First-principles data

## amorphous InGaZnO4 (cooled at 3 K/ps), Ga atom (bonded to 4 O; 2.71 Å from the defect) at interstitial H (charge -1; as H on metal; nearest metals In at 1.9 Å, In at 2.0 Å, Ga at 2.7 Å, Ga at 2.8 Å and Zn at 3.0 Å)
r2SCAN results
remark: not checked against measurements; a learned potential made the glass; usually not the lowest form at this charge; without the cell's charged background, about 0.2 eV higher per unit of positive charge; with the core hole its sign may differ
initial-state Ga 1s core-level binding energy shift relative to the Ga average in the defect-free film: -0.05 eV
initial-state chemical shift of the Ga 1s XPS binding energy from the same atom's defect-free value: -0.05 eV